With rVV10, we obtain for AlGa3Sn4S4 (Pm) (remark: doubtful: the cell's symmetry or starting geometry may have kept it from a lower structure) a V/N of 26 A^3/atom. With MACE-MPA-0 (machine-learned potential), we obtain for Fe2PtNi9 (Cmmm) (+1.5% uniaxial strain along [001]) an E(ε) − E(0) of 1.241 meV atom⁻¹ and a σ (uniaxial, tension positive) of 2.364 GPa. Calculations on TaTi3Si2 (Fmm2) with PET-OMat-S (machine-learned potential) yield a V/N of 16 A^3/atom. Calculations on V2Al5Fe (Cmmm) (at 10 GPa) with MS-PBEl yield a D(E) averaged from about 0.2 eV below to about 0.2 eV above EF of 0.361 states/eV per atom, a spin polarization around the Fermi energy of -46.28 % and a highest spin magnetic moment among all atomic sites of 2.635 μB.